SnAsSe, sheet; r²SCAN; formation energy: -0.22 eV/atom
BaCdF₄ (R3̄m, rhombohedral); PET-MAD-S 1.6 (machine-learned potential); formation energy: -3.30 eV/atom
In₄S₃Se₃ (R32, rhombohedral); GGA-PBE; formation energy: -0.49 eV/atom
SrPbTi₂O₆ (I4̄2m, tetragonal); WC (remark: doubtful: it includes the strain energy of another functional's geometry); formation energy: -3.03 eV/atom
Fe₂NiAu₃ (Fd3̄m, cubic); GGA-PBE; formation energy: 0.07 eV/atom
Al₈As₇P (Pmm2, orthorhombic); PET-OMat-S (machine-learned potential); formation energy: -0.50 eV/atom
K₃TaO₈ (I4̄2m, tetragonal); LAK (remark: doubtful: it includes the strain energy of another functional's geometry); formation energy: -1.67 eV/atom
YNbB4 (Pmmm); r²SCAN (remark: doubtful: it includes the strain energy of another functional's geometry); formation energy: -0.72 eV/atom